DFT results

With r2SCAN+rVV10, we obtain for SiMe3F adsorbed on bare monoclinic HfO2(-111) (coverage 0.76 per nm², intact) (remark: at best metastable, as a reacted form is lower in r2SCAN+rVV10) a shortest adsorbate–surface F–Hf distance of 2.29 Å, a largest change in Si–F bond distance upon adsorption of 0.057 Å and a largest change in Si–C bond distance upon adsorption of -0.012 Å.